Simulation summary

EAM (force field) predicts that tetragonal CoNi3Cu4 in P4mm has a bulk modulus of 137 GPa. LDA+SOC predicts that tetragonal Co5Al4Ge in P4/mmm has an electronic density of states near the Fermi level (within about 0.2 eV) of 0.609 states/eV per atom, a largest local spin magnetic moment μ_spin of 0.434 μ_B and a magnitude of the largest atomic orbital magnetic moment of 0.020 μ_B. PBEsol+D3(BJ) gives trigonal AlAsSiS in P3m1 (remark: without LO-TO splitting) a maximum zone-center phonon frequency (no LO-TO splitting) of 510 cm⁻¹. HSE06 gives Sc4CoCu2Ga in R-3m (+2.4% biaxial strain in the (10-10) plane) a cell volume per atom of 17.6 Å³ per atom. PET-MAD-S 1.6 (machine-learned potential) predicts that Mo3Ru3Ga2 in R3m has a lowest optical phonon frequency at Γ (imaginary shown as negative) of 113.2 cm⁻¹. r²SCAN gives Au2CoGeS4 in Pmn21 (no spin) an electronic density of states near the Fermi level (within about 0.4 eV) of 0.612 states/eV per atom and a total energy with respect to the ferromagnetically initialised solution of 972.1 meV per Co atom. PBEsol gives orthorhombic InS a directionally averaged hole effective mass (harmonic mean) of 0.326 mₑ, a VRH shear modulus G of 19.85 GPa, an isotropic Young's modulus in the Voigt–Reuss–Hill (VRH) scheme of 49.60 GPa, a Voigt-Reuss-Hill Poisson ratio ν_VRH of 0.249 and a longitudinal wave speed cL in a polycrystal of 3.357 km/s. HSE03 predicts that tetragonal YFeC2 in P4/nmm (on the lattice of LuFeC2) has a calculated energy band gap of 0.00 eV. r²SCAN gives tetragonal ScMn2P2 in I4/mmm (remark: doubtful: it relaxed to a cell whose proportions differ from the given one's by over 8%) a cell volume per atom of 13.6 Å³ per atom. HSE12 gives monoclinic PtPd2Zn6 in C2/m a calculated energy band gap of 0.00 eV. WC gives hexagonal Zr6PdSe2 in P-62m an electronic density of states near the Fermi level (within about 0.2 eV) of 0.595 states/eV per atom. PBEsol+SOC predicts that TaFe4Zn in F-43m has an electronic density of states near the Fermi level (within about 0.2 eV) of 0.720 states/eV per atom, a largest local spin magnetic moment μ_spin of 1.657 μ_B and a magnitude of the largest atomic orbital magnetic moment of 0.055 μ_B. GLLB-SC predicts that orthorhombic YSCl in Pmmn (remark: doubtful) has a directionally averaged hole effective mass (harmonic mean) of 0.567 mₑ. HSE06 gives tetragonal ordered Cs0.5K0.5CuC2 in P4/mmm a cell volume per atom of 26.6 Å³ per atom. DSH gives monoclinic TlNbO4 in P2/c (on the lattice of InNbO4) a calculated energy band gap of 4.53 eV. r²SCAN gives tetragonal Ta4TiCrFe2 in P4/mmm (on the lattice of Ta4TiNbFe2) (remark: doubtful) a magnetic moment per atom of 0.09 μB/atom.